First-principles data

Compound; System; Functional; Remark; Result
a free-standing (100) film of 3 cation layers cut from antipolar orthorhombic (Pbca) HfO2; indexed on a 10.0 × 5.2 × 5.0 Å cell, bare; r²SCAN+rVV10; "not checked against measurements; it may have no barrier to the lower form; only metastable"; "surface energy γ (mean of both faces) 2.69 J/m²; E_rel (reference: bulk monoclinic P21/c) 1497.0 meV per cation; excess energy over the most stable geometry identified for the same slab 443 meV per cation; absolute vacuum-level difference between the two surfaces 0.25 eV"
freestanding (011)-oriented Hf0.5Zr0.5O2 thin film 6 cation layers thick, cut from the ferroelectric orthorhombic Pca2_1 phase; polar axis along c, alternating Hf and Zr planes, 3 H2O adsorbed on each surface and 1 H⁺ transferred from the positive to the negative surface per 37 Å² cell; LDA on r²SCAN+rVV10 geometries; not checked against measurements; "surface energy γ (mean of both faces, relative to the crystal and free H2O at 0 K) -0.50 J/m²; excess energy over the bulk monoclinic (P21/c) polymorph and free H2O molecules at 0 K -150.5 meV per cation; energy of the uncleaved crystal above the bulk monoclinic phase (space group P21/c) 43.3 meV per cation; H2O adsorption energy per cell relative to the bare film (negative = favorable) -11.690 eV"
a free-standing (001) film of 2 cation layers cut from tetragonal (P42/nmc) ZrO2; indexed on a 3.6 × 3.6 × 5.2 Å cell, bare; HSE06 on r²SCAN+rVV10 geometries; not checked against measurements; "surface energy γ (mean of both faces) 1.16 J/m²; E_rel (reference: bulk monoclinic P21/c) 1034.3 meV per cation; energy of the uncleaved crystal above the bulk monoclinic phase (space group P21/c) 95.3 meV per cation; absolute vacuum-level difference between the two surfaces 0.00 eV"